First-principles data

r2SCAN run on Sc6Ru5Ag (space group Immm), (001) surface, 13.5 Å film finished: surface energy = 2.15 J/m^2
r2SCAN run on Ti2Sn (space group Cmcm), (001) surface, 6.6 Å film finished: surface energy = 1.72 J/m^2
r2SCAN run on Sn5Te6 (space group C2/m), (110) surface, slab thickness = 6.2 Å finished: surface energy = 0.18 J/m^2
PET-OMat-S (machine-learned potential) run on ScRh6Ga5 (space group Cmmm), (010) surface, 19.2 Å film finished: surface energy = 1.22 J/m^2
PET-MAD-S 1.6 (machine-learned potential) run on Pd5Ge (space group C2/m), (110) surface, 8.9 Å film finished: surface energy = 1.42 J/m^2
HSE06 run on Al2Pt5Y (space group I4/mmm), (100) surface, slab thickness = 8.1 Å (remark: doubtful: it includes the strain energy of another functional's geometry) finished: surface energy = 1.84 J/m^2
PET-OMat-S (machine-learned potential) run on Ag4Cu (space group C2/c), (001) surface, slab thickness = 9.2 Å finished: surface energy = 0.76 J/m^2
N12 run on PdAuSnSb (space group P3m1), (11-20) surface, 6.3 Å film finished: surface energy = 0.72 J/m^2